Simulation summary

Crystal  System  Theory  Remark  lg of the uptake rate on surface-oxidised W relative to that on HfO$_{2}$, at 150 °C  lg of the uptake rate on surface-oxidised W relative to that on HfO$_{2}$, at 250 °C  lg of the uptake rate on surface-oxidised W relative to that on HfO$_{2}$, at 350 °C
amorphous WO$_{3}$ slab model of tungsten native oxide with 4.1 OH/nm² relative to an amorphous HfO$_{2}$ slab with 6.7 OH/nm²  initial uptake of tetrakis(dimethylamido)hafnium after the inhibitor bis(dimethylamino)dimethylsilane (100 Pa; a layer with a one-molecule gap in each cell wherever it stays), 10 Pa precursor partial pressure  transition-state theory on optB88-vdW//r2SCAN+rVV10 (no better than guessing on published processes)  r2SCAN+rVV10 missed its lab check on sticking probabilities; first steps on ideal surfaces, not a film's selectivity; one patch of a glass that a learned potential made; this approach missed its lab check on selectivity; uptake on HfO2 may be too high; uptake on oxidised W may be too low  -6.0  -6.4  -6.6